{"formula": "CaZnO2", "sg": "Pmmn", "case": "+2.4% biaxial strain in the (001) plane", "xc": "DFT-PBEsol", "lattice constant a [angstrom]": 3.249, "unit-cell parameter b [angstrom]": 4.762, "lattice parameter c [angstrom]": 6.190, "mass per unit volume [g cm⁻³]": 4.767, "mean nearest-neighbour (NN) spacing [angstrom]": 2.183, "distance from zinc to the closest atom in its first coordination shell [angstrom]": 2.115}
{"formula": "RePd₅Si", "sg": "P4/mmm", "xc": "DFT (r2SCAN)", "lattice constant a [angstrom]": 3.939, "lattice parameter c [angstrom]": 6.833, "mass per unit volume [g cm⁻³]": 11.69, "mean nearest-neighbour (NN) spacing [angstrom]": 2.537}